We ran DFT-PBE on Fe2MoNi2 (C2/m, monoclinic) and found that its average nearest-neighbor distance around Fe (CN = 8) is 2.496 Å and its average nearest-neighbor distance around Mo (CN = 8) is 2.603 Å.